Task: estimate the RPBE//rev-vdW-DF2 result for Si3H8* → SiH3SiH2SiH2* + H* on the Mo/Si-terminated (110) surface of tetragonal MoSi2 (remark: it probably has a faster way to split).
Answer: energy of the transition state relative to the gas-phase reactant -0.92 eV

Task: estimate the r2SCAN+rVV10 result for a Cu monomer on the bare WC(0001) surface with W termination (not reacted with the substrate) (remark: this method missed its lab check).
Answer: binding energy against the free atom (positive if bound) 3.82 eV

Task: estimate the BEEF-vdW on rev-vdW-DF2 geometries result for an ordered monolayer of the carboxylic acid C13H10O2 (R-COOH → RCOO* + ½ H2, R = biphenyl-4-yl) on clean molybdenum (110) surface (Γ = 4.77 molecules nm⁻², 2/cell) (remark: this kind of calculation missed its lab check; such changes were mostly too negative).
Answer: change in work function on coating -1.80 eV

Q: What does ωB97X-D3(BJ) give for gaseous TaCl2I⁺ (doublet, cation of: dichloroiodotantalum)?
A: The harmonic wavenumber (mode 1 of 6 in ascending order) is 29 cm-1, the harmonic wavenumber (mode 2 of 6 in ascending order) is 77 cm-1, the harmonic wavenumber (mode 3 of 6 in ascending order) is 99 cm-1, the harmonic wavenumber (mode 4 of 6 in ascending order) is 267 cm-1, the harmonic wavenumber (mode 5 of 6 in ascending order) is 463 cm-1 and the harmonic wavenumber (mode 6 of 6 in ascending order) is 480 cm-1.

Task: estimate the ωB97M-V//ωB97X-D3(BJ) result for the gas-phase dissociative ionization e⁻ + Al(OMe)2 → Al(OMe)⁺ + OCH3 + 2 e⁻ (remark: not checked against measurements).
Answer: thermochemical threshold energy at 0 K 11.31 eV

Q: What does r2SCAN meta-GGA give for Hf0.5Zr0.5O2 (Pca2₁) doped with Ti at 6.25% of the cation sublattice (film orientation (111), biaxial strain -1%, alloy model: one Hf15Zr15Ti2O64 SQS, domain state: single, tensor axes: 1 = long axis, 3 = P direction from the fluorite reference) (remark: not checked against measurements)?
A: The elastic constant C44 is 90 GPa, the elastic constant C55 is 87 GPa and the elastic constant C66 is 130 GPa.

Task: estimate the DFT-LDA result for 2L α-In2Se3 (tetrahedral sides outward, AbBcA/BaCcB → AbBcA/CbAaC sliding) (atomic planes listed from the bottom, A/B/C for anions and a/b/c for cations) (remark: not checked against measurements; a layer's own planes slip at some shifts, so it may keep its form only by symmetry; the LDA lacks long-range dispersion).
Answer: interlayer binding energy 11.53 meV/Å²

Q: What does r2SCAN with half a core hole give for an O atom (neighbours Ga at 1.85 Å (which has 4 O), Ga at 1.87 Å (4 O), Zn at 2.09 Å (3 O); 3.16 Å from the defect) at an O vacancy (charge 0; the missing O was bonded to 1 In, 1 Ga and 2 Zn; nearest metals Zn at 1.6 Å, Ga at 1.8 Å, Zn at 1.8 Å, In at 2.9 Å and Zn at 3.4 Å) in amorphous mixed oxide of indium, gallium and zinc in the atomic proportions 2:1:2 (spectrum broadened by 1 eV, photon energies calibrated using the experimental ZnO peak) (remark: such values missed their lab check; a learned potential made the glass)?
A: The onset of the O K-edge absorption (where the cross-section reaches 0.25 Mb) is 532.30 eV, the centroid of the O K-edge absorption (over 528 to 548 eV) is 538.78 eV, the peak energy of the O K-edge absorption (1st of 4 peaks) is 534.5 eV, the peak energy of the O K-edge absorption (2nd of 4 peaks) is 536.7 eV, the peak energy of the O K-edge absorption (3rd of 4 peaks) is 538.5 eV and the peak energy of the O K-edge absorption (4th of 4 peaks) is 543.5 eV.

Task: estimate the RPA@PBEsol//r2SCAN+rVV10 result for atomic nitrogen adsorbed on the clean (110) facet of Ta (0.81 adsorbates per nm²) (remark: not checked against measurements).
Answer: adsorption energy (negative if bound) -7.83 eV

Q: What does PBEsol on rescaled r2SCAN geometries (VASP) give for Sc_Si at a single Shockley stacking fault (1SSF) of type (3,1) on (0001) in silicon carbide (SiC) (space group P63mc) (4H, Zhdanov sequence towards the Si face, q = -1) (remark: not checked against measurements; uncertain by about 0.005 eV from the potential step across the fault)?
A: The segregation energy (on the site nearest the fault plane, negative if bound, from the bulk's cubic site, from the side of the polar fault on which the guest's energy is lower) is 0.189 eV and the segregation energy (on the lowest site near the fault, negative if bound, from the bulk's cubic site, from the side of the polar fault on which the guest's energy is lower) is -0.041 eV.

Task: estimate the rev-vdW-DF2 result for F/RuAl(100) adlayer system with atomic F on the Al termination (periodic surface cell of 1.07 square nanometres) (remark: the surface itself rearranges).
Answer: work function (11.2 per nm²) 6.30 eV, mean Bader charge per adsorbate (11.2 per nm²) -0.91 e, work function (13.0 per nm²) 6.66 eV, mean Bader charge per adsorbate (13.0 per nm²) -0.89 e, work function (14.9 per nm²) 6.12 eV and mean Bader charge per adsorbate (14.9 per nm²) -0.90 e

Task: estimate the r2SCAN+rVV10 result for an unsupported 6-cation-layer ZrO2 (-111) slab cleaved from the monoclinic P21/c phase (bare, doped with 1 La for Zr and 1 interstitial H per 44 Å² cell, dopants in the outermost cation layer) (remark: not checked against measurements).
Answer: mean effective coordination number of La 5.9, mean bond length of La 2.391 Å, mean Bader charge of La 2.16 e, shortest distance from La to H 3.42 Å and mean change in the bond vectors far from the dopants 0.01 Å

Task: estimate the r2SCAN meta-GGA result for an In atom (bonded to 6 O at 2.07 to 2.49 Å) in amorphous mixed oxide of indium, gallium and zinc in the atomic proportions 2:2:1 (pristine, quenched model 8) (remark: such values missed their lab check, which had only other elements; a learned potential made the glass).
Answer: quadrupole coupling C_Q of ¹¹⁵In -283 MHz and field-gradient asymmetry η 0.13

Q: What does r2SCAN+rVV10 give for CO2 adsorbed on hydroxylated monoclinic HfO2(-111), with 2.3 terminal OH, 2.3 bridging OH and 2.3 H2O per nm² (coverage 0.76 per nm², intact)?
A: The deformation energy of the surface is 1.66 eV, the deformation energy of the adsorbate is 2.66 eV, the interaction energy of the deformed adsorbate and surface is -5.19 eV, the nonlocal dispersion term of the adsorption energy is -0.24 eV, the zero-point energy change on adsorption is 0.07 eV and the highest harmonic wavenumber of the adsorbate is 1714 cm-1.

Task: estimate the PBE0-D3(BJ)//ωB97X-D3(BJ) result for gaseous BO (name: boron monoxide) (remark: not checked against measurements).
Answer: vertical ionization energy 13.24 eV, adiabatic ionization energy 13.23 eV, vertical electron affinity 2.36 eV and anion vertical detachment energy 2.45 eV

Task: estimate the PBE0-D3(BJ)/SMD//B3LYP-D4 result for Ge–Sn bond cleavage in GeH2(OH)-SnH3 (a cluster model of GeSn) by HF in aqueous solution (extra explicit waters: 3, etchant: 1 M, mechanism: associative) (remark: this method missed its lab check).
Answer: Gibbs energy barrier at 25 °C (largest rise from the reactants or any minimum reached first) 112.3 kJ/mol and log10 of the Eyring rate per bond in s⁻¹ (25 °C, 1 mol/L of etchant) -6.9